Relaxed structures from a DFT study of BAs (F-43m); under a constant hydrostatic pressure of 8 GPa, in shear on (111) along [11-2]

They can include metastable forms, forms that only their symmetry keeps from distorting, and reference structures, such as a clean host or a free molecule. Many lattices were held, and may come from another functional.

The crystal (BAs), relaxed in r2SCAN with the lattice free, under a hydrostatic pressure of 8 GPa:
{"group": "F-43m", "cell": {"a": 4.704}, "sites": [["As", "4c", 0.25, 0.25, 0.25], ["B", "4a", 0, 0, 0]]}

The crystal (BAs), relaxed in r2SCAN with its shear strain held at 1.4% and its other strains free, under a hydrostatic pressure of 8 GPa:
{"group": "Cm", "cell": {"a": 5.736, "b": 3.331, "c": 3.347, "beta": 125.51}, "sites": [["As", "2a", 0.2502, 0.5, 0.2505], ["B", "2a", 0.4998, 0.5, 0.9995]]}

The crystal (BAs), relaxed in r2SCAN with its shear strain held at 3.5% and its other strains free, under a hydrostatic pressure of 8 GPa:
{"group": "Cm", "cell": {"a": 5.701, "b": 3.337, "c": 3.379, "beta": 125.93}, "sites": [["As", "2a", 0.2506, 0.5, 0.2511], ["B", "2a", 0.4994, 0.5, 0.9989]]}

The crystal (BAs), relaxed in r2SCAN with its shear strain held at 7% and its other strains free, under a hydrostatic pressure of 8 GPa:
{"group": "Cm", "cell": {"a": 5.65, "b": 3.348, "c": 3.434, "beta": 126.72}, "sites": [["As", "2a", 0.2514, 0.5, 0.2521], ["B", "2a", 0.4986, 0.5, 0.9979]]}

The crystal (BAs), relaxed in r2SCAN with its shear strain held at 10.5% and its other strains free, under a hydrostatic pressure of 8 GPa:
{"group": "Cm", "cell": {"a": 5.608, "b": 3.36, "c": 3.49, "beta": 127.65}, "sites": [["As", "2a", 0.2521, 0.5, 0.2529], ["B", "2a", 0.4979, 0.5, 0.9971]]}

The crystal (BAs), relaxed in r2SCAN with its shear strain held at 14% and its other strains free, under a hydrostatic pressure of 8 GPa:
{"group": "Cm", "cell": {"a": 5.572, "b": 3.37, "c": 3.547, "beta": 128.64}, "sites": [["As", "2a", 0.2531, 0.5, 0.2539], ["B", "2a", 0.4969, 0.5, 0.9961]]}

The crystal (BAs), relaxed in r2SCAN with its shear strain held at 17.5% and its other strains free, under a hydrostatic pressure of 8 GPa:
{"group": "Cm", "cell": {"a": 5.543, "b": 3.38, "c": 3.604, "beta": 129.72}, "sites": [["As", "2a", 0.2543, 0.5, 0.2551], ["B", "2a", 0.4957, 0.5, 0.9949]]}

The crystal (BAs), relaxed in r2SCAN with its shear strain held at 21% and its other strains free, under a hydrostatic pressure of 8 GPa:
{"group": "Cm", "cell": {"a": 5.519, "b": 3.39, "c": 3.661, "beta": 130.83}, "sites": [["As", "2a", 0.2556, 0.5, 0.2564], ["B", "2a", 0.4944, 0.5, 0.9936]]}

The crystal (BAs), relaxed in r2SCAN with its shear strain held at 24.5% and its other strains free, under a hydrostatic pressure of 8 GPa:
{"group": "Cm", "cell": {"a": 5.5, "b": 3.401, "c": 3.719, "beta": 131.98}, "sites": [["As", "2a", 0.257, 0.5, 0.2577], ["B", "2a", 0.493, 0.5, 0.9923]]}

The crystal (BAs), relaxed in r2SCAN with its shear strain held at 28% and its other strains free, under a hydrostatic pressure of 8 GPa:
{"group": "Cm", "cell": {"a": 5.485, "b": 3.408, "c": 3.776, "beta": 133.15}, "sites": [["As", "2a", 0.2588, 0.5, 0.2593], ["B", "2a", 0.4912, 0.5, 0.9907]]}

The crystal (BAs), relaxed in r2SCAN with its shear strain held at 31.5% and its other strains free, under a hydrostatic pressure of 8 GPa:
{"group": "Cm", "cell": {"a": 5.474, "b": 3.417, "c": 3.834, "beta": 134.31}, "sites": [["As", "2a", 0.2607, 0.5, 0.2608], ["B", "2a", 0.4893, 0.5, 0.9892]]}

The crystal (BAs), relaxed in r2SCAN with its shear strain held at 35% and its other strains free, under a hydrostatic pressure of 8 GPa:
{"group": "Cm", "cell": {"a": 5.459, "b": 3.422, "c": 3.835, "beta": 134.52}, "sites": [["As", "2a", 0.4999, 0, 0.7371], ["B", "2a", 0.0001, 0, 0.0129]]}

The crystal (BAs), relaxed in r2SCAN with its shear strain held at 38.5% and its other strains free, under a hydrostatic pressure of 8 GPa:
{"group": "Cm", "cell": {"a": 5.438, "b": 3.425, "c": 3.758, "beta": 133.34}, "sites": [["As", "2a", 0.4995, 0, 0.7344], ["B", "2a", 0.0005, 0, 0.0156]]}

The crystal (BAs), relaxed in r2SCAN with its shear strain held at 42% and its other strains free, under a hydrostatic pressure of 8 GPa:
{"group": "Cm", "cell": {"a": 5.419, "b": 3.426, "c": 3.684, "beta": 132.14}, "sites": [["As", "2a", 0.4991, 0, 0.7311], ["B", "2a", 0.0009, 0, 0.0189]]}

The crystal (BAs), relaxed in r2SCAN with its shear strain held at 45.5% and its other strains free, under a hydrostatic pressure of 8 GPa:
{"group": "Cm", "cell": {"a": 5.403, "b": 3.426, "c": 3.612, "beta": 130.93}, "sites": [["As", "2a", 0.4986, 0, 0.7275], ["B", "2a", 0.0014, 0, 0.0225]]}

The crystal (BAs), relaxed in r2SCAN with its shear strain held at 52.5% and its other strains free, under a hydrostatic pressure of 8 GPa:
{"group": "Cm", "cell": {"a": 5.384, "b": 3.421, "c": 3.479, "beta": 128.46}, "sites": [["As", "2a", 0.4971, 0, 0.7191], ["B", "2a", 0.0029, 0, 0.0308]]}

The crystal (BAs), relaxed in r2SCAN with its shear strain held at 56% and its other strains free, under a hydrostatic pressure of 8 GPa:
{"group": "Cm", "cell": {"a": 5.378, "b": 3.415, "c": 3.414, "beta": 127.2}, "sites": [["As", "2a", 0.4967, 0, 0.7144], ["B", "2a", 0.0033, 0, 0.0356]]}

The crystal (BAs), relaxed in r2SCAN with its shear strain held at 49% and its other strains free, under a hydrostatic pressure of 8 GPa:
{"group": "Cm", "cell": {"a": 5.392, "b": 3.424, "c": 3.544, "beta": 129.7}, "sites": [["As", "2a", 0.4978, 0, 0.7234], ["B", "2a", 0.0022, 0, 0.0266]]}

The crystal (BAs), relaxed in PBEsol with the lattice free, under a hydrostatic pressure of 8 GPa:
{"group": "F-43m", "cell": {"a": 4.686}, "sites": [["As", "4c", 0.25, 0.25, 0.25], ["B", "4a", 0, 0, 0]]}

The crystal (BAs), relaxed in PBEsol with its shear strain held at 1.4% and its other strains free, under a hydrostatic pressure of 8 GPa:
{"group": "Cm", "cell": {"a": 5.713, "b": 3.318, "c": 3.334, "beta": 125.51}, "sites": [["As", "2a", 0.2503, 0.5, 0.2505], ["B", "2a", 0.4997, 0.5, 0.9995]]}

The crystal (BAs), relaxed in PBEsol with its shear strain held at 3.5% and its other strains free, under a hydrostatic pressure of 8 GPa:
{"group": "Cm", "cell": {"a": 5.678, "b": 3.324, "c": 3.365, "beta": 125.93}, "sites": [["As", "2a", 0.2507, 0.5, 0.2512], ["B", "2a", 0.4993, 0.5, 0.9988]]}

The crystal (BAs), relaxed in PBEsol with its shear strain held at 7% and its other strains free, under a hydrostatic pressure of 8 GPa:
{"group": "Cm", "cell": {"a": 5.627, "b": 3.336, "c": 3.419, "beta": 126.74}, "sites": [["As", "2a", 0.2515, 0.5, 0.2523], ["B", "2a", 0.4985, 0.5, 0.9977]]}

The crystal (BAs), relaxed in PBEsol with its shear strain held at 10.5% and its other strains free, under a hydrostatic pressure of 8 GPa:
{"group": "Cm", "cell": {"a": 5.583, "b": 3.348, "c": 3.474, "beta": 127.66}, "sites": [["As", "2a", 0.2524, 0.5, 0.2533], ["B", "2a", 0.4976, 0.5, 0.9967]]}

The crystal (BAs), relaxed in PBEsol with its shear strain held at 14% and its other strains free, under a hydrostatic pressure of 8 GPa:
{"group": "Cm", "cell": {"a": 5.546, "b": 3.358, "c": 3.53, "beta": 128.68}, "sites": [["As", "2a", 0.2535, 0.5, 0.2545], ["B", "2a", 0.4965, 0.5, 0.9955]]}

The crystal (BAs), relaxed in PBEsol with its shear strain held at 17.5% and its other strains free, under a hydrostatic pressure of 8 GPa:
{"group": "Cm", "cell": {"a": 5.515, "b": 3.369, "c": 3.585, "beta": 129.75}, "sites": [["As", "2a", 0.2548, 0.5, 0.2558], ["B", "2a", 0.4952, 0.5, 0.9942]]}

The crystal (BAs), relaxed in PBEsol with its shear strain held at 21% and its other strains free, under a hydrostatic pressure of 8 GPa:
{"group": "Cm", "cell": {"a": 5.489, "b": 3.38, "c": 3.641, "beta": 130.89}, "sites": [["As", "2a", 0.2562, 0.5, 0.2571], ["B", "2a", 0.4938, 0.5, 0.9929]]}

The crystal (BAs), relaxed in PBEsol with its shear strain held at 24.5% and its other strains free, under a hydrostatic pressure of 8 GPa:
{"group": "Cm", "cell": {"a": 5.467, "b": 3.389, "c": 3.697, "beta": 132.03}, "sites": [["As", "2a", 0.258, 0.5, 0.2588], ["B", "2a", 0.492, 0.5, 0.9912]]}

The crystal (BAs), relaxed in PBEsol with its shear strain held at 28% and its other strains free, under a hydrostatic pressure of 8 GPa:
{"group": "Cm", "cell": {"a": 5.448, "b": 3.398, "c": 3.751, "beta": 133.19}, "sites": [["As", "2a", 0.2598, 0.5, 0.2603], ["B", "2a", 0.4902, 0.5, 0.9897]]}

The crystal (BAs), relaxed in PBEsol with its shear strain held at 31.5% and its other strains free, under a hydrostatic pressure of 8 GPa:
{"group": "Cm", "cell": {"a": 5.434, "b": 3.406, "c": 3.807, "beta": 134.35}, "sites": [["As", "2a", 0.2619, 0.5, 0.2621], ["B", "2a", 0.4881, 0.5, 0.9879]]}

The crystal (BAs), relaxed in PBEsol with its shear strain held at 35% and its other strains free, under a hydrostatic pressure of 8 GPa:
{"group": "Cm", "cell": {"a": 5.418, "b": 3.41, "c": 3.803, "beta": 134.48}, "sites": [["As", "2a", 0.4998, 0, 0.7354], ["B", "2a", 0.0002, 0, 0.0146]]}

The crystal (BAs), relaxed in PBEsol with its shear strain held at 38.5% and its other strains free, under a hydrostatic pressure of 8 GPa:
{"group": "Cm", "cell": {"a": 5.391, "b": 3.414, "c": 3.721, "beta": 133.3}, "sites": [["As", "2a", 0.4995, 0, 0.7323], ["B", "2a", 0.0005, 0, 0.0177]]}

The crystal (BAs), relaxed in PBEsol with its shear strain held at 33.25% and its other strains free, under a hydrostatic pressure of 8 GPa:
{"group": "Imm2", "cell": {"a": 3.408, "b": 3.836, "c": 3.845}, "sites": [["As", "2a", 0, 0, 0.7632], ["B", "2b", 0, 0.5, 0.9868]]}

The crystal (BAs), relaxed in PBEsol with its shear strain held at 34.12% and its other strains free, under a hydrostatic pressure of 8 GPa:
{"group": "Cm", "cell": {"a": 5.425, "b": 3.408, "c": 3.824, "beta": 134.78}, "sites": [["As", "2a", 0.4999, 0, 0.7361], ["B", "2a", 0.0001, 0, 0.0139]]}

The crystal (BAs), relaxed in PBEsol with its shear strain held at 42% and its other strains free, under a hydrostatic pressure of 8 GPa:
{"group": "Cm", "cell": {"a": 5.365, "b": 3.42, "c": 3.64, "beta": 132.1}, "sites": [["As", "2a", 0.4991, 0, 0.7289], ["B", "2a", 0.0009, 0, 0.0211]]}

The crystal (BAs), relaxed in PBEsol with its shear strain held at 49% and its other strains free, under a hydrostatic pressure of 8 GPa:
{"group": "Cm", "cell": {"a": 5.331, "b": 3.421, "c": 3.493, "beta": 129.64}, "sites": [["As", "2a", 0.4976, 0, 0.7201], ["B", "2a", 0.0024, 0, 0.0299]]}

The crystal (BAs), relaxed in PBEsol with its shear strain held at 52.5% and its other strains free, under a hydrostatic pressure of 8 GPa:
{"group": "Cm", "cell": {"a": 5.322, "b": 3.415, "c": 3.426, "beta": 128.4}, "sites": [["As", "2a", 0.4969, 0, 0.7148], ["B", "2a", 0.0031, 0, 0.0352]]}

The crystal (BAs), relaxed in PBEsol with its shear strain held at 45.5% and its other strains free, under a hydrostatic pressure of 8 GPa:
{"group": "Cm", "cell": {"a": 5.346, "b": 3.422, "c": 3.565, "beta": 130.87}, "sites": [["As", "2a", 0.4984, 0, 0.7248], ["B", "2a", 0.0016, 0, 0.0252]]}

The crystal (BAs), relaxed in RPBE with the lattice free, under a hydrostatic pressure of 8 GPa:
{"group": "F-43m", "cell": {"a": 4.748}, "sites": [["As", "4d", 0.25, 0.25, 0.75], ["B", "4a", 0, 0, 0]]}

The crystal (BAs), relaxed in RPBE with its shear strain held at 1.4% and its other strains free, under a hydrostatic pressure of 8 GPa:
{"group": "Cm", "cell": {"a": 5.789, "b": 3.362, "c": 3.378, "beta": 125.51}, "sites": [["As", "2a", 0.2502, 0.5, 0.2505], ["B", "2a", 0.4998, 0.5, 0.9995]]}

The crystal (BAs), relaxed in RPBE with its shear strain held at 3.5% and its other strains free, under a hydrostatic pressure of 8 GPa:
{"group": "Cm", "cell": {"a": 5.754, "b": 3.368, "c": 3.41, "beta": 125.93}, "sites": [["As", "2a", 0.2507, 0.5, 0.2511], ["B", "2a", 0.4993, 0.5, 0.9989]]}

The crystal (BAs), relaxed in RPBE with its shear strain held at 7% and its other strains free, under a hydrostatic pressure of 8 GPa:
{"group": "Cm", "cell": {"a": 5.702, "b": 3.379, "c": 3.465, "beta": 126.72}, "sites": [["As", "2a", 0.2514, 0.5, 0.2521], ["B", "2a", 0.4986, 0.5, 0.9979]]}

The crystal (BAs), relaxed in RPBE with its shear strain held at 10.5% and its other strains free, under a hydrostatic pressure of 8 GPa:
{"group": "Cm", "cell": {"a": 5.658, "b": 3.391, "c": 3.522, "beta": 127.64}, "sites": [["As", "2a", 0.2522, 0.5, 0.253], ["B", "2a", 0.4978, 0.5, 0.997]]}

The crystal (BAs), relaxed in RPBE with its shear strain held at 14% and its other strains free, under a hydrostatic pressure of 8 GPa:
{"group": "Cm", "cell": {"a": 5.623, "b": 3.402, "c": 3.579, "beta": 128.66}, "sites": [["As", "2a", 0.253, 0.5, 0.2537], ["B", "2a", 0.497, 0.5, 0.9963]]}

The crystal (BAs), relaxed in RPBE with its shear strain held at 17.5% and its other strains free, under a hydrostatic pressure of 8 GPa:
{"group": "Cm", "cell": {"a": 5.591, "b": 3.412, "c": 3.636, "beta": 129.72}, "sites": [["As", "2a", 0.2543, 0.5, 0.2551], ["B", "2a", 0.4957, 0.5, 0.9949]]}

The crystal (BAs), relaxed in RPBE with its shear strain held at 21% and its other strains free, under a hydrostatic pressure of 8 GPa:
{"group": "Cm", "cell": {"a": 5.566, "b": 3.422, "c": 3.693, "beta": 130.84}, "sites": [["As", "2a", 0.2557, 0.5, 0.2565], ["B", "2a", 0.4943, 0.5, 0.9935]]}

The crystal (BAs), relaxed in RPBE with its shear strain held at 24.5% and its other strains free, under a hydrostatic pressure of 8 GPa:
{"group": "Cm", "cell": {"a": 5.546, "b": 3.432, "c": 3.75, "beta": 131.99}, "sites": [["As", "2a", 0.2572, 0.5, 0.2578], ["B", "2a", 0.4928, 0.5, 0.9922]]}

The crystal (BAs), relaxed in RPBE with its shear strain held at 28% and its other strains free, under a hydrostatic pressure of 8 GPa:
{"group": "Cm", "cell": {"a": 5.528, "b": 3.441, "c": 3.806, "beta": 133.16}, "sites": [["As", "2a", 0.259, 0.5, 0.2595], ["B", "2a", 0.491, 0.5, 0.9905]]}

The crystal (BAs), relaxed in RPBE with its shear strain held at 31.5% and its other strains free, under a hydrostatic pressure of 8 GPa:
{"group": "Cm", "cell": {"a": 5.514, "b": 3.45, "c": 3.863, "beta": 134.33}, "sites": [["As", "2a", 0.261, 0.5, 0.2612], ["B", "2a", 0.489, 0.5, 0.9888]]}

The crystal (BAs), relaxed in RPBE with its shear strain held at 35% and its other strains free, under a hydrostatic pressure of 8 GPa:
{"group": "Cm", "cell": {"a": 5.497, "b": 3.456, "c": 3.86, "beta": 134.49}, "sites": [["As", "2a", 0.4998, 0, 0.7367], ["B", "2a", 0.0002, 0, 0.0133]]}

The crystal (BAs), relaxed in RPBE with its shear strain held at 38.5% and its other strains free, under a hydrostatic pressure of 8 GPa:
{"group": "Cm", "cell": {"a": 5.473, "b": 3.457, "c": 3.781, "beta": 133.31}, "sites": [["As", "2a", 0.4994, 0, 0.7337], ["B", "2a", 0.0006, 0, 0.0163]]}

The crystal (BAs), relaxed in RPBE with its shear strain held at 45.5% and its other strains free, under a hydrostatic pressure of 8 GPa:
{"group": "Cm", "cell": {"a": 5.436, "b": 3.457, "c": 3.63, "beta": 130.9}, "sites": [["As", "2a", 0.4984, 0, 0.7263], ["B", "2a", 0.0016, 0, 0.0237]]}

The crystal (BAs), relaxed in RPBE with its shear strain held at 49% and its other strains free, under a hydrostatic pressure of 8 GPa:
{"group": "Cm", "cell": {"a": 5.423, "b": 3.457, "c": 3.559, "beta": 129.67}, "sites": [["As", "2a", 0.4978, 0, 0.7221], ["B", "2a", 0.0022, 0, 0.0279]]}

The crystal (BAs), relaxed in RPBE with its shear strain held at 52.5% and its other strains free, under a hydrostatic pressure of 8 GPa:
{"group": "Cm", "cell": {"a": 5.41, "b": 3.457, "c": 3.488, "beta": 128.41}, "sites": [["As", "2a", 0.497, 0, 0.7175], ["B", "2a", 0.003, 0, 0.0325]]}

The crystal (BAs), relaxed in RPBE with its shear strain held at 56% and its other strains free, under a hydrostatic pressure of 8 GPa:
{"group": "Cm", "cell": {"a": 5.403, "b": 3.449, "c": 3.422, "beta": 127.15}, "sites": [["As", "2a", 0.4962, 0, 0.7123], ["B", "2a", 0.0038, 0, 0.0377]]}

The crystal (BAs), relaxed in RPBE with its shear strain held at 42% and its other strains free, under a hydrostatic pressure of 8 GPa:
{"group": "Cm", "cell": {"a": 5.453, "b": 3.458, "c": 3.704, "beta": 132.11}, "sites": [["As", "2a", 0.499, 0, 0.7302], ["B", "2a", 0.001, 0, 0.0198]]}
